DFT-HSE06 predicts that CaFeOS in P2_1, #4 (+2.4% biaxial strain in the (100) plane) has a net magnetic moment μ of 0.00 μ_B/atom.
DFT-PBEsol predicts that BaLa3Pd in Pm-3m, #221 has a lowest optical phonon frequency at Γ (imaginary shown as negative) of -42.94 1/cm.
DFT-r2SCAN gives wurtzite indium monoantimonide in P6_3mc, #186 (+1.8% shear strain between [1-100] and [0001]) (remark: doubtful: the gap is so narrow that the bands may be crossed or inverted) a theoretical minimum direct band gap of 0.077 eV. Experimentally, unstrained InSb (sphalerite, F-43m) has a band gap of 0.17 eV (300 K, direct).
PET-OMat-S (machine-learned potential) gives Hf3Cu in P4/mmm an elastic tensor component C44 of 73.58 GPa, a Poisson's ratio νH in the Hill approximation of 0.291, a longitudinal acoustic velocity (polycrystalline average) of 3.859 km/s, an aggregate shear-wave velocity VS of 2.094 km/s and an elastic-constant Debye temperature TD of 258.3 K.
DFT-PBEsol gives Rb4TeSeS4 in Cm, #8 (on the lattice of Cs4TeSeS4) (remark: without LO-TO splitting) a highest Γ-point phonon frequency of 351 1/cm.
MACE-MPA-0 (machine-learned potential) predicts that Sc4Nb3Se in Cmmm, #65 has a volume of 21.0 Å3/atom.
MACE-MPA-0 (machine-learned potential) predicts that LaMgAuAg in R3m, #160 has a VRH shear modulus G of 23.44 GPa, a VRH-averaged elastic modulus E of 62.22 GPa, an elastic tensor component C11 of 91.92 GPa, an elastic tensor component C12 of 42.74 GPa, an elastic tensor component C13 of 48.99 GPa and an elastic tensor component C33 of 75.41 GPa.
DD-r2SCANH predicts that Hf2SnSiO8 in Cmm2 has a theoretical minimum direct band gap of 5.726 eV.
AM05 gives germanium(IV) selenide in I4_1/amd, #141 a theoretical electronic band gap of 0.00 eV. Experimentally, GeSe2 (amorphous) has an optical gap of 2.2 eV (optical absorption).
PET-MAD-S 1.6 (machine-learned potential) predicts that Pb4SSe2Te in P4/mmm, #123 (+1% biaxial strain in the (001) plane) (remark: without LO-TO splitting) has a highest Γ-point phonon frequency of 188 1/cm.
DFT-HSE06 predicts that Ga4Al3P3Sb4 in R3m, #160 (+2.25% shear strain between [0001] and [1-100]) has a theoretical electronic band gap of 0.19 eV.
DFT-PBEsol gives Ba2PdAuP2 in P-6m2 (at 4 GPa) a relative volume change of -4.984 %.